Computed values

1. Nb2GaN [P6_3/mmc, #194]: DFT-PBEsol K_0 190 GPa
2. MoMnFeAl [F-43m]: DFT-r2SCAN K_0 250 GPa
3. V2MnSn5Si [C2, #5]: PET-OMat-S (machine-learned potential) (remark: doubtful: it relaxed to a cell whose proportions differ from the given one's by over 8%) K_0 48 GPa
4. Hf2TiS4Se2 [P-3m1, #164]: vdW-DF2 K_0 32 GPa
5. CrRu2Zn [P4/mmm]: DFT-r2SCAN K_0 242 GPa
6. MnFe2Ni3 [Amm2]: PET-OMat-S (machine-learned potential) K_0 106 GPa
7. SrCaGe [P4/nmm, #129]: SevenNet-l3i5 (machine-learned potential) K_0 31 GPa
8. K2Li2PbO4 [C2/m, #12]: SevenNet-l3i5 (machine-learned potential) K_0 56 GPa
9. FrLiPo [P4/nmm, #129]: PET-MAD-S 1.6 (machine-learned potential) K_0 12 GPa
10. IrCoRhAl4 [Amm2]: MACE-MPA-0 (machine-learned potential) K_0 168 GPa
11. yttrium monosilicide (YSi) [P2_1/m, #11]: DFT-HSE06 K_0 95 GPa
12. Au2AgAl [P4/mmm, #123]: PET-OMat-S (machine-learned potential) K_0 110 GPa
13. YPd4Ga8 [I4/mmm]: DFT-PBEsol K_0 122 GPa
14. Mn2FePd3Ni3 [R32, #155]: MACE-MPA-0 (machine-learned potential) (remark: not the ground state) K_0 143 GPa
15. SnGe7Te4 [Cm]: rVV10 K_0 36 GPa
16. CrRh2 [I4_1/amd, #141]: DFT-PBEsol K_0 253 GPa
17. Pd5Au7 [C2/m, #12]: PET-OMat-S (machine-learned potential) K_0 150 GPa
18. ZrTiFe4Zn40 [F-43m, #216]: DFT-PBEsol K_0 116 GPa
19. YAgS2 [P-421m]: BEEF-vdW K_0 62 GPa
20. full-Heusler TiRu2Si: SevenNet-l3i5 (machine-learned potential) K_0 266 GPa
21. magnesium orthovanadate (Mg3V2O8) [R-3m, #166]: DFT-r2SCAN K_0 126 GPa
22. SiS2 [C2/c]: rev-vdW-DF2 K_0 17 GPa
23. Bi2In3SbTe9 [Cm, #8]: rVV10 K_0 33 GPa
24. Ba2SrS3 [P-3m1, #164]: AM05 K_0 46 GPa
25. Ba2TaS2Se2 [I4/mmm, #139]: PET-MAD-S 1.6 (machine-learned potential) K_0 58 GPa
26. SrCa3MgIn3 [R3m, #160]: DFT-r2SCAN K_0 33 GPa
27. V2Se3 [P-1, #2]: PET-OMat-S (machine-learned potential) (remark: not the ground state) K_0 33 GPa
28. Ti5Pd3 [P4/mmm, #123]: SevenNet-0 (machine-learned potential) (remark: doubtful: it relaxed to a cell whose proportions differ from the given one's by over 8%) K_0 149 GPa
29. CaHgO2 [P6_3/mmc, #194]: DFT-PBEsol K_0 75 GPa
30. Ta4NbPt [Amm2, #38]: MACE-MPA-0 (machine-learned potential) K_0 224 GPa
31. Ta2Ti2Cu3 [P3m1, #156]: DFT-r2SCAN K_0 168 GPa
32. BaCoGa6 [P4/mmm, #123]: HISS K_0 76 GPa